Computed values

4H-silicon carbide (P6$_{3}$mc, hexagonal), point defect Sc$_{C}$, 4H polytype, hexagonal (h) C site, charge +1, Sc relaxed off the site, like an interstitial beside a vacancy, no free-carrier scattering, 1e20 defects/cm³, averaged over directions by r2SCAN + T-matrix and Boltzmann transport (remark: this method missed its lab check on dopants that give free carriers; the defect's scattering is probably a little low) -> lattice thermal conductivity suppression (1 − κ$_{L}$/κ$_{L}$,0) at room temperature 59 %, additional thermal resistivity at room temperature 3.4 m K/kW
Ti–N bond-breaking step in wet etching of surface-oxidized titanium nitride by aqueous H$_{2}$O$_{2}$ (Ti(OH)$_{3}$-NH$_{2}$ cluster, no O–O scission), 3 further explicit waters, etchant at 1 mol/L, a path on which the metal first binds the new group by ωB97M-V/SMD//B3LYP-D4 (remark: this method missed its lab check; the metal has fewer neighbors than in many solids, so may react far more easily than its film; the metal may hold too few waters; ωB97M-V's barriers on metals are below measured ones) -> largest free energy barrier at 25 °C measured from the reactants or any preceding minimum 53.4 kJ/mol, per-bond log10 TST rate (rate in s⁻¹) for 1 M etchant at T = 25 °C 3.4